Ni2AlFe [P4/mmm] | PBE | volume: 11.8 Å³ per atom
ordered Mg₀.₅Hg₀.₅Se [R3m], +2% biaxial strain in the (10-10) plane, other dimensions held | LDA | mean distance to the closest neighbouring atom: 2.605 Å | minimum first-shell distance around Hg: 2.650 Å | longest Hg–X distance (X = first-shell neighbor): 2.666 Å
ScGe2SbSe5 [P3m1] | rVV10 | m_h* (harmonic average over directions): 0.762 m_e
Gd₃CeO₄ [Amm2] | PBE | longest Ce–X distance (X = first-shell neighbor): 2.335 Å
ordered HfS₀.₅Se₁.₅ [P3m1] | PBE+D3(BJ) | lowest q = 0 optical phonon frequency ν_opt (minus sign if imaginary): 23.68 cm-1
ordered W₀.₅Mo₀.₅N [P6₃/mmc] | PBE | volume: 10.2 Å³ per atom
L11 CoPt | PBE | DOS within ~0.2 eV of E_F: 1.100 states/eV per atom | mean magnitude of the group velocity on the Fermi surface: 3.768 10⁵ m/s | spin polarization P close to the Fermi level: -66.61 % | largest on-site spin moment: 1.905 μB [measured: CoPt (CuAuI type, P4/mmm): ordered moment = 1.6 μB (for Co, ordered)]
ZrVSi [P4/nmm], +3% shear strain between [001] and [100] | PBE | DOS within ~0.2 eV of E_F: 0.500 states/eV per atom | strain-induced change in total energy: 4.792 meV/atom | shear stress τ: 3.100 GPa